Q: What does GGA-PBE give for ordered AlP<sub>0.75</sub>As<sub>0.25</sub> in #8 (remark: doubtful)?
A: The average electron effective mass is 0.33 m₀.

Task: estimate the GGA-PBE result for ordered Na<sub>0.5</sub>Li<sub>0.5</sub>O<sub>4</sub>Cl in #38.
Answer: volume 14 Å^3/atom

Q: What does GGA-PBEsol give for Li3V3S5Se in Cm (-0.75% biaxial strain in the (001) plane)?
A: The a-axis lattice constant is 17.00 Å, the b is 3.272 Å, the c is 6.322 Å, the mass per unit volume is 3.898 g/cc, the mean nearest-neighbour distance is 2.363 Å and the shortest center-to-vertex distance in the S coordination polyhedron is 2.226 Å.

Task: estimate the r²SCAN result for In2GaAs3 in P3m1 (remark: doubtful: so small a gap may close between the k-points).
Answer: theoretical bandgap energy 0.1 eV

Q: What does GGA-PBEsol give for ordered Co<sub>3</sub>Ga<sub>0.5</sub>Al<sub>0.5</sub> in #123 (at 1.5 GPa)?
A: The volume is 11 Å^3/atom.

Task: estimate the GGA-PBEsol result for FeNi2Ge in P4/mmm (+2% biaxial strain in the (001) plane, other dimensions held) (remark: not the ground state).
Answer: magnetic moment 0.6 μ_B/atom

Q: What does GGA-PBE give for LiBSiO4 in I-4?
A: The hole effective mass m<sub>h</sub>* harmonically averaged over directions is 2.322 m₀.

Q: What does PBE+D3(BJ) give for 1T-titanium diselenide (at 2 GPa)?
A: The lowest q = 0 optical phonon frequency ν<sub>opt</sub> (minus sign if imaginary) is 144.0 cm^-1.

Q: What does LDA give for LiMoPO<sub>5</sub> in #62 (+0.5% biaxial strain in the (100) plane)?
A: The theoretical bandgap energy is 0.0 eV.

Q: What does LDA give for cubic VFeSb?
A: The Voigt–Reuss–Hill shear modulus is 76.11 GPa, the aggregate Young's modulus Y (VRH) is 203.2 GPa, the elastic stiffness coefficient c<sub>11</sub> is 345.9 GPa, the elastic stiffness coefficient c<sub>12</sub> is 134.9 GPa and the elastic stiffness coefficient c<sub>44</sub> is 61.03 GPa.

Task: estimate the r²SCAN result for Rb<sub>3</sub>NbO<sub>8</sub> in #121.
Answer: lowest q = 0 optical phonon frequency ν<sub>opt</sub> (minus sign if imaginary) 41.82 cm^-1, relative permittivity ε<sub>r</sub> (electronic contribution, averaged over directions) 2.669, static refractive index n(0) averaged over directions 1.634 and birefringence (n<sub>e</sub> − n<sub>o</sub>) -0.001

In the lab, Ni0.75Pt0.25 (alloy) shows a saturation moment per atom of 0.44 μB.
Task: estimate the revPBE result for Ni<sub>3</sub>Pt in #225.
Answer: magnetic moment 0.5 μ_B/atom

Task: estimate the r²SCAN+rVV10 result for Si<sub>5</sub>C<sub>7</sub> in #38.
Answer: formation energy from the elements 0.8 eV/atom

Task: estimate the GGA-PBE result for YFe<sub>3</sub>Ga<sub>2</sub> in #191.
Answer: volume 16 Å^3/atom

Task: estimate the PET-OMat-S (machine-learned potential) result for MnFePtNi<sub>9</sub> in #156.
Answer: bulk elastic modulus 190 GPa

Q: What does PBE0 give for PBr<sub>3</sub> (phosphorus tribromide) in #173?
A: The theoretical bandgap energy is 4.7 eV.

Task: estimate the PET-OMat-S (machine-learned potential) result for HfSiC<sub>2</sub> in #186.
Answer: bulk elastic modulus 160 GPa

Task: estimate the GGA-PBE result for CsCl-type nickel monoaluminide (-2.4% uniaxial strain along [001], other dimensions held).
Answer: N(E) within ~0.2 eV of E<sub>F</sub> 0.413 states/eV per atom, Fermi-surface average of v<sub>F</sub> 7.398 10⁵ m/s, strain energy per atom 4.541 meV atom⁻¹ and uniaxial stress σ (positive in tension) -5.122 GPa

Q: What does GGA-PBE give for Ba<sub>2</sub>TiRuO<sub>6</sub> in #123 (+1.5% biaxial strain in the (100) plane)?
A: The c is 8.239 Å, the mass per unit volume is 6.470 g/cc, the mean nearest-neighbour distance is 2.176 Å, the shortest center-to-vertex distance in the Ti coordination polyhedron is 1.984 Å, the maximum first-shell bond length around titanium is 2.040 Å and the out-of-plane strain normal to (100) is -1.272 %.

Task: estimate the GGA-PBE result for PtNiAl<sub>2</sub> in #31 (-3% uniaxial strain along [010]).
Answer: a-axis lattice constant 4.180 Å, b 5.062 Å, c 5.237 Å, mass per unit volume 9.223 g/cc, mean nearest-neighbour distance 2.519 Å and shortest center-to-vertex distance in the Al coordination polyhedron 2.483 Å

Task: estimate the rev-vdW-DF2 result for Al2SbBr in P-6m2 (on the lattice of Ga2SbBr).
Answer: N(E) within ~0.2 eV of E<sub>F</sub> 0.233 states/eV per atom

Q: What does SevenNet-0 (machine-learned potential) give for ordered Ta<sub>0.5</sub>Nb<sub>0.5</sub>N in #164?
A: The elastic stiffness coefficient c<sub>44</sub> is 108.2 GPa.

Q: What does GGA-PBEsol give for CdZn2O3 in Cm?
A: The volume is 13 Å^3/atom.

Task: estimate the GGA-PBEsol result for ordered Sn<sub>0.25</sub>Si<sub>1.75</sub>GeC in #156.
Answer: volume 15 Å^3/atom

Q: What does LDA give for a sheet of Hf4MoSe10?
A: The work function φ is 5.6 eV.

Task: estimate the GGA-PBEsol result for PbGeCSi in #160 (at 4 GPa).
Answer: volumetric change -3.988 %

Q: What does MACE-MPA-0 (machine-learned potential) give for ordered In<sub>0.5</sub>Al<sub>0.5</sub>ScS<sub>3</sub> in #146?
A: The Voigt–Reuss–Hill shear modulus is 32.39 GPa, the aggregate Young's modulus Y (VRH) is 85.62 GPa, the elastic stiffness coefficient c<sub>11</sub> is 126.9 GPa, the elastic stiffness coefficient c<sub>12</sub> is 66.56 GPa, the elastic stiffness coefficient c<sub>13</sub> is 53.28 GPa and the elastic stiffness coefficient c<sub>33</sub> is 122.3 GPa.

Q: What does PBE+D3(BJ) give for SnNbS<sub>2</sub>Se<sub>2</sub> in #156?
A: The formation energy from the elements is -0.6 eV/atom.

Q: What does r²SCAN give for NaTa2O5 in Cmmm?
A: The volume is 12 Å^3/atom.

Q: What does PBE+D3(BJ) give for MgCdZn2O4 in P3m1 (+0.75% biaxial strain in the (0001) plane)?
A: The average electron effective mass is 0.17 m₀.

Q: What does GLLB-SC give for CdZn<sub>2</sub>Se<sub>3</sub> in #156 (+0.5% uniaxial strain along [11-20])?
A: The average electron effective mass is 0.11 m₀.

Q: What does r²SCAN+rVV10 give for GaS (gallium(II) sulfide) in #186 (+3.38% shear strain between [1-100] and [11-20])?
A: The hole effective mass m<sub>h</sub>* harmonically averaged over directions is 0.425 m₀.